Calculated properties

## trigonal BaMg₂Bi₂(101̄1)/zinc-blende BeTe(110) heterointerface
r²SCAN+rVV10 with HSE06 band edges results
valence offset (film less substrate): 1.76 eV
conduction offset (film less substrate): -0.0537 eV

## P-3m1 Ho2O2Se(0001) on P-421m BaSe3(100), fit 2
r²SCAN+rVV10 with HSE06 band edges results
remark: 4f levels left out
valence offset (film less substrate): 0.813 eV
conduction offset (film less substrate): 1.92 eV

## cubic Dy₂O₃(110)/cubic GeTe(100) heterointerface
r²SCAN+rVV10 with HSE06 band edges results
remark: 4f levels left out
valence offset (film less substrate): -3.58 eV
conduction offset (film less substrate): 1.63 eV

## orthorhombic ScAlN₂(110) [wurtzite (10-10)]/cubic Si(110) heterointerface, fit 2
r²SCAN+rVV10 with HSE06 band edges results
valence offset (film less substrate): -2.18 eV
conduction offset (film less substrate): 0.910 eV